Formula, Space group, Theory, Result
P41212 SiO2(001) on Fm-3m CaO(100), -, r2SCAN+rVV10, work of separation 2.45 J/m²; shortest distance across 1.72 Å; interface dipole 5.30 eV
"fluorite CaF2(110)/tetragonal HgCdTe2(112) [zincblende (110)] interface, coincidence cell 2", -, r2SCAN+rVV10 with HSE06 band edges, valence offset (film less substrate) -5.41 eV; conduction offset (film less substrate) 3.65 eV
Fm-3m SrTe(100) on Fm-3m PbTe(100), -, r2SCAN+rVV10 with HSE06 band edges, valence offset (film less substrate) -0.572 eV; conduction offset (film less substrate) 1.24 eV
CGeNTa2Ti, P6_3mc, DFT-r2SCAN, calculated band gap 0.00 eV